Calculated properties

GeBrAt [P3m1], neutral At vacancy, 27-atom cell
functional: N12-SX
largest on-site spin moment: 0.101 Bohr magnetons

cubic AgBiCaSr [F$\bar{4}$3m, cubic], Cd replacing Ag (CdAg), 1 in 8
functional: r2SCANh
largest on-site spin moment: 0.520 Bohr magnetons

rhombohedral Ca$_2$I$_6$Mn [R$\bar{3}$, rhombohedral], two-dimensional structure, 2 layers
functional: PBEsol+SOC
largest on-site spin moment: 4.363 Bohr magnetons
largest magnitude of the atomic orbital moment μ$_L$: 0.024 Bohr magnetons

monoclinic FeKSSe [P2, monoclinic]
functional: LDA
largest on-site spin moment: 3.111 Bohr magnetons